{"formula": "gas-phase dissociative electron attachment e⁻ + SiHMe2Cl → SiMe2Cl + H⁻", "xc": "PBE0-D3(BJ)//ωB97X-D3(BJ)", "remark": "not checked against measurements", "reaction threshold energy from thermochemistry at 0 K [eV]": 3.17}
{"formula": "dissociative electron attachment to gas-phase Mo(O)H yielding O⁻ and MoH", "xc": "CCSD(T)//ωB97X-D3(BJ)", "remark": "not checked against measurements; some of this molecule's thresholds have a large triples correction", "reaction threshold energy from thermochemistry at 0 K [eV]": 4.59}
{"formula": "gas-phase ion-pair formation e⁻ + Ru(CO)4(OH2) → Ru(CO)3(OH2)⁻ (as loosely held pieces) + CO⁺ + e⁻", "xc": "PBE0-D3(BJ)//ωB97X-D3(BJ)", "remark": "not checked against measurements", "reaction threshold energy from thermochemistry at 0 K [eV]": 13.87}
{"formula": "gas-phase dissociative ionization e⁻ + ZnMe2(SMe2) → ZnMe2⁺ + Me2S + 2 e⁻", "xc": "PBE0-D3(BJ)//ωB97X-D3(BJ)", "remark": "not checked against measurements", "reaction threshold energy from thermochemistry at 0 K [eV]": 9.05}
{"formula": "the gas-phase dissociative ionization e⁻ + Pt(CO)2 → Pt(CO) + CO⁺ + 2 e⁻", "xc": "r2SCAN-D4//ωB97X-D3(BJ)", "remark": "not checked against measurements", "reaction threshold energy from thermochemistry at 0 K [eV]": 16.13}
{"formula": "H⁺ fragment ion production via e⁻ + CO(OH)₂ → HOCO₂ + H⁺ + 2e⁻ in the gas phase", "case": "parent molecule: carbonic acid", "xc": "CCSD(T)//ωB97X-D3(BJ)", "reaction threshold energy from thermochemistry at 0 K [eV]": 18.32}
{"formula": "gas-phase dissociative electron attachment e⁻ + GeMe3(OAc) → GeMe2(OAc)⁻ + CH3", "xc": "PBE0-D3(BJ)//ωB97X-D3(BJ)", "remark": "not checked against measurements", "reaction threshold energy from thermochemistry at 0 K [eV]": 1.55}
{"formula": "EI fragmentation CF₃OCHF₂ + e⁻ → [CF₃]⁺ + CHF₂O + 2e⁻ (gas phase)", "case": "parent molecule: difluoromethyl trifluoromethyl ether", "xc": "B2GP-PLYP-D3(BJ)//ωB97X-D3(BJ)", "remark": "this method's mean absolute error is over its lab check's limit", "reaction threshold energy from thermochemistry at 0 K [eV]": 13.42}